First-principles data

With RPBE, we obtain for a chlorine adatom on molybdenum (110) (remark: not checked against measurements) an energy of adsorption from the free atom (negative for stable adsorption) of -3.868 eV.
Calculations on a single W adatom on monolayer h-BN with r2SCAN+rVV10 (remark: this method missed its lab check on metal adatoms) yield an energy of adsorption from the free atom (negative for stable adsorption) of -0.339 eV.
With r2SCAN+rVV10, we obtain for the Cu adatom on pseudomorphic 2 ML Pd/Ru(0001) (remark: this method missed its lab check on metal adatoms; the added element's arrangement is assumed) an energy of adsorption from the free atom (negative for stable adsorption) of -3.261 eV.
Calculations on a palladium adatom on cobalt (0001) with r2SCAN+rVV10 (remark: this method missed its lab check on metal adatoms) yield an energy of adsorption from the free atom (negative for stable adsorption) of -3.890 eV.
With r2SCAN+rVV10, we obtain for a single Ir adatom on Ir(110)-(1×2), with missing rows (remark: this method missed its lab check on metal adatoms) an energy of adsorption from the free atom (negative for stable adsorption) of -6.811 eV.
Calculations on a single Ru adatom on the Cu(111) surface whose outermost layer is one-quarter Ir with r2SCAN+rVV10 (remark: this method missed its lab check on metal adatoms; the added element's arrangement is assumed) yield an energy of adsorption from the free atom (negative for stable adsorption) of -4.129 eV.
With DFT-PBEsol, we obtain for a single Mo adatom on the Ta(110) surface whose outermost layer is one-quarter W (remark: the same calculation in r2SCAN+rVV10 missed its lab check on metal adatoms; the added element's arrangement is assumed) an energy of adsorption from the free atom (negative for stable adsorption) of -6.194 eV.
With r2SCAN+rVV10, we obtain for a tungsten adatom on rhodium (100) (remark: this method missed its lab check on metal adatoms; the adatom is metastable, as it's lower once it enters or rearranges the surface; the program warned about an electronic state) an energy of adsorption from the free atom (negative for stable adsorption) of -7.375 eV.
Calculations on a single Cu adatom on the W(110) surface whose outermost layer is one-quarter Sb with DFT-PBEsol (remark: the same calculation in r2SCAN+rVV10 missed its lab check on metal adatoms; the added element's arrangement is assumed) yield an energy of adsorption from the free atom (negative for stable adsorption) of -3.437 eV.
Calculations on an isolated Au adatom on single-layer WSe2 with r2SCAN+rVV10 (remark: this method missed its lab check on metal adatoms) yield an energy of adsorption from the free atom (negative for stable adsorption) of -0.951 eV.
Calculations on a Zn adatom on bare GaN(10-10) with r2SCAN+rVV10 (remark: this method missed its lab check on metal adatoms) yield an energy of adsorption from the free atom (negative for stable adsorption) of -1.203 eV.
With HSE06+D3(BJ)//r2SCAN+rVV10, we obtain for an isolated Ru adatom on single-layer MoS2 (remark: the same calculation in r2SCAN+rVV10 missed its lab check on metal adatoms) an energy of adsorption from the free atom (negative for stable adsorption) of -2.693 eV.
Calculations on a lone Al adatom on the bare (010) face of NiSi (space group No. 62 in the Pnma setting, b shortest) with rev-vdW-DF2 (remark: the same calculation in r2SCAN+rVV10 missed its lab check on metal adatoms; the thin slab distorts; the surface is metastable, as it has a lower form) yield an energy of adsorption from the free atom (negative for stable adsorption) of -4.076 eV.
Calculations on a single Rh adatom on bare InP(110) with DFT-PBEsol (remark: the same calculation in r2SCAN+rVV10 missed its lab check on metal adatoms; it lies within the top layers, so is no ordinary adatom) yield an energy of adsorption from the free atom (negative for stable adsorption) of -5.333 eV.
With r2SCAN+rVV10, we obtain for an iron adatom on nickel (111) (remark: this method missed its lab check on metal adatoms) an energy of adsorption from the free atom (negative for stable adsorption) of -4.054 eV.
With HSE06+D3(BJ)//r2SCAN+rVV10, we obtain for an isolated Ni adatom on H-terminated Si(100)-(2×1) (one H per dimer atom) (remark: the same calculation in r2SCAN+rVV10 missed its lab check on metal adatoms; the adatom is metastable, as it's lower once it enters or rearranges the surface; it lies within the top layers, so is no ordinary adatom) an energy of adsorption from the free atom (negative for stable adsorption) of -3.073 eV.
Calculations on a Ge adatom on bare TiN(100) with rev-vdW-DF2 (remark: not checked against measurements) yield an energy of adsorption from the free atom (negative for stable adsorption) of -3.419 eV.
Calculations on Al adatom on Al(111), ε_biax = +1.5% with r2SCAN+rVV10 (remark: this method missed its lab check on metal adatoms) yield an energy of adsorption from the free atom (negative for stable adsorption) of -2.931 eV.
Calculations on a cerium adatom on silver (111) with DFT-PBEsol (remark: the same calculation in r2SCAN+rVV10 missed its lab check on metal adatoms) yield an energy of adsorption from the free atom (negative for stable adsorption) of -3.818 eV.
With r2SCAN+rVV10, we obtain for a single W adatom on bare β-Mo2N(001) (remark: this method missed its lab check on metal adatoms; the adatom is metastable, as it's lower once it enters or rearranges the surface; the slab's magnetism may be an artefact) an energy of adsorption from the free atom (negative for stable adsorption) of -5.322 eV.
With rev-vdW-DF2, we obtain for a single Co adatom on bare α-quartz SiO2(0001), closed by siloxane bridges (remark: the same calculation in r2SCAN+rVV10 missed its lab check on metal adatoms) an energy of adsorption from the free atom (negative for stable adsorption) of -0.207 eV.
With r2SCAN+rVV10, we obtain for a single Cu adatom on monolayer 1T-PtSe2 (remark: this method missed its lab check on metal adatoms; may depend on the cell and k-mesh) an energy of adsorption from the free atom (negative for stable adsorption) of -2.131 eV.